We ran PBEsol ΔSCF on HSE06 geometries on an In atom (bonded to 5 O at 2.06 to 2.33 Å; 2.2 Å from the defect's centre; 1.1 Å into the amorphous In3GaZn2O8 from the interface) at an O vacancy with added 2 H (charge +4; 0.3 Å into the amorphous In3GaZn2O8 from the interface) in a stack of amorphous Al2O3 on amorphous In3GaZn2O8 (remark: atoms' shifts narrowly missed their lab check; one small model of the interface; includes a wider rearrangement of the stack; the passivant doesn't stay bonded at the defect; a lower structure may be missing) and found that its In 3d chemical shift from the average binding energy in the bulk-like region of the amorphous In3GaZn2O8 in the absence of the defect is 0.68 eV, its In 3d ΔBE (initial-state part, ref. mean BE inside a-In3GaZn2O8 without the defect) is 0.61 eV and its ΔBE(In 3d), final-state component, w.r.t. avg. BE inside defect-free a-In3GaZn2O8 is 0.07 eV.
We ran LAK ΔSCF on r2SCAN geometries on an In atom (neighbours O at 2.07, 2.08, 2.09, 2.26 and 2.49 Å; nearest metal Ga at 3.21 Å; 2.81 Å from the defect) at interstitial H (charge +1; as a hydroxyl; nearest metals In at 2.7 Å, In at 2.8 Å, Zn at 2.9 Å, In at 3.2 Å and In at 3.6 Å) in reduced-density amorphous InGaZnO4 (ρ = 4.75 g cm⁻³) (remark: not checked against measurements; a learned potential made the glass; includes a lasting rearrangement of the glass; without the cell's charged background, about 0.2 eV higher per unit of positive charge) and found that its In 3d XPS binding energy shift vs. the mean over In atoms in the defect-free film is 0.48 eV.
When an In atom (neighbours O at 2.07, 2.18, 2.19, 2.29 and 2.47 Å; H at 1.83 Å; nearest metal Zn at 2.86 Å; 1.83 Å from the defect) at interstitial H (charge -1; as H on metal; nearest metals In at 1.8 Å, Zn at 1.9 Å, In at 2.3 Å, Ga at 2.5 Å and Zn at 3.4 Å) in amorphous In-Ga-Zn oxide (In:Ga:Zn = 5:1:3) is calculated with r2SCAN ΔSCF (remark: not checked against measurements; a learned potential made the glass; usually not the lowest form at this charge; without the cell's charged background, about 0.2 eV higher per unit of positive charge), the In 3d XPS binding energy shift vs. the mean over In atoms in the defect-free film is 0.02 eV.
When an In atom (bonded to 6 O at 2.13 to 2.32 Å; 0.7 Å into the amorphous InGaZn4O7 from the interface) in a stack of a-Al2O3/a-InGaZn4O7 stack is calculated with PBEsol ΔSCF on HSE06 geometries (remark: atoms' shifts narrowly missed their lab check; one small model of the interface), the In 3d chemical shift from the average binding energy in the bulk-like region of the amorphous InGaZn4O7 is 0.36 eV, the In 3d binding-energy shift in the initial-state approximation, referenced to the mean line inside the amorphous InGaZn4O7 layer is 0.27 eV and the screening contribution to the In 3d binding energy shift relative to the average in the amorphous InGaZn4O7 interior is 0.09 eV.
We ran HSE06 ΔSCF on r2SCAN geometries on tellurium replacing oxygen (TeO) in bixbyite diindium trioxide (charge +2, atom: In with 4 O at 2.05 to 2.17 Å and 1 Te at 2.60 Å, 2.6 Å from the defect) (remark: such values missed their lab check, which had only other elements) and found that its ΔE_B(In 3d) relative to the same site in the perfect lattice is 1.04 eV and its In 3d BE shift referenced to the mean over In sites in the pristine host is 1.06 eV.
We ran HSE06 ΔSCF on r2SCAN geometries on an In atom (with a share of the trapped electrons; neighbours O at 2.07, 2.11 and 2.20 Å; nearest metal Zn at 2.63 Å; 4.41 Å from the defect) at interstitial H (charge -1; as a hydroxyl; nearest metals In at 2.5 Å, Zn at 2.6 Å, Ga at 2.6 Å, In at 2.6 Å and In at 3.0 Å) in a-InGaZnO (In:Ga:Zn = 2:1:1) (remark: not checked against measurements; a learned potential made the glass; it may ionize in a larger cell; metals trap two of the electrons, and in HSE06 such forms are almost never as stable as charge +1; includes a lasting rearrangement of the glass; without the cell's charged background, about 0.2 eV higher per unit of positive charge) and found that its In 3d XPS binding energy shift vs. the mean over In atoms in the defect-free film is -0.97 eV.
When an In atom (with a share of the trapped electrons; neighbours O at 2.15, 2.18, 2.19 and 2.20 Å; nearest metal In at 2.97 Å; 2.79 Å from the defect) at interstitial H (charge -1; as a hydroxyl; nearest metals In at 2.5 Å, In at 2.7 Å, In at 2.7 Å, In at 2.7 Å and In at 2.8 Å) in amorphous indium gallium oxide with an atomic In:Ga ratio of 3:1 is calculated with r2SCAN ΔSCF (remark: not checked against measurements; a learned potential made the glass; it may ionize in a larger cell; metals trap two of the electrons, and in HSE06 such forms are almost never as stable as charge +1; without the cell's charged background, about 0.2 eV higher per unit of positive charge), the In 3d XPS binding energy shift vs. the mean over In atoms in the defect-free film is -0.61 eV.
We ran HSE06 ΔSCF on r2SCAN geometries on an In atom (with a share of the trapped electrons; neighbours O at 2.10, 2.24 and 2.34 Å; nearest metal Zn at 2.96 Å; 3.68 Å from the defect) at interstitial H (charge -1; as a hydroxyl; nearest metals Zn at 2.4 Å, Zn at 2.4 Å, In at 2.6 Å, In at 2.7 Å and In at 2.9 Å) in a-InGaZnO (In:Ga:Zn = 3:1:2) (remark: not checked against measurements; a learned potential made the glass; the structure isn't a minimum in HSE06; it may ionize in a larger cell; metals trap two of the electrons, and in HSE06 such forms are almost never as stable as charge +1; includes a lasting rearrangement of the glass; without the cell's charged background, about 0.2 eV higher per unit of positive charge) and found that its In 3d XPS binding energy shift vs. the mean over In atoms in the defect-free film is -0.33 eV.
When an In atom (with a share of the trapped electrons; neighbours O at 2.02, 2.23, 2.50 and 2.57 Å; H at 2.39 Å; nearest metal Zn at 2.46 Å; 1.86 Å from the defect) at an O vacancy holding one H (charge -1; as H on metal; the missing O was bonded to 1 In, 1 Ga and 2 Zn; nearest metals In at 1.9 Å, Ga at 1.9 Å, Zn at 2.4 Å, Zn at 2.4 Å and Zn at 3.4 Å) in a-InGaZnO (In:Ga:Zn = 2:1:3) is calculated with HSE06 ΔSCF on r2SCAN geometries (remark: not checked against measurements; a learned potential made the glass; it may ionize in a larger cell; metals trap two of the electrons, and in HSE06 such forms are almost never as stable as charge +1; without the cell's charged background, about 0.2 eV higher per unit of positive charge), the In 3d XPS binding energy shift vs. the mean over In atoms in the defect-free film is -0.18 eV.
We ran HSE06 ΔSCF on r2SCAN geometries on an In atom (neighbours O at 2.08, 2.18, 2.20, 2.31 and 2.34 Å; H at 1.81 Å; nearest metal Ga at 3.10 Å; 1.81 Å from the defect) at an O vacancy holding one H (charge +1; as H on metal; the missing O was bonded to 3 In; nearest metals In at 2.0 Å, In at 2.2 Å, In at 2.5 Å, Ga at 3.4 Å and In at 3.4 Å) in amorphous indium gallium oxide with an atomic In:Ga ratio of 1:1 (remark: not checked against measurements; a learned potential made the glass; without the cell's charged background, about 0.2 eV higher per unit of positive charge) and found that its In 3d XPS binding energy shift vs. the mean over In atoms in the defect-free film is 0.32 eV.
We ran HSE06 ΔSCF on r2SCAN geometries on an In atom (neighbours O at 2.04, 2.06 and 2.10 Å; H at 1.75 Å; nearest metal Zn at 2.97 Å; 1.75 Å from the defect) at interstitial H (charge -1; as H on metal; nearest metals In at 1.7 Å, In at 1.9 Å, In at 2.7 Å, In at 2.8 Å and In at 3.4 Å) in amorphous In-Zn oxide (In:Zn = 1:1) (remark: not checked against measurements; a learned potential made the glass; usually not the lowest form at this charge; without the cell's charged background, about 0.2 eV higher per unit of positive charge) and found that its In 3d XPS binding energy shift vs. the mean over In atoms in the defect-free film is 0.44 eV.
We ran HSE06 ΔSCF on r2SCAN geometries on antimony replacing indium (SbIn) in indium monophosphide (charge +2, atom: In with 4 P at 2.54 to 2.63 Å, 4.2 Å from the defect) (remark: such values missed their lab check, which had only other elements; one k-point can split like atoms by about 0.3 eV) and found that its In 3d core-electron binding energy shift (ΔCEBE) relative to the pristine lattice is 0.57 eV.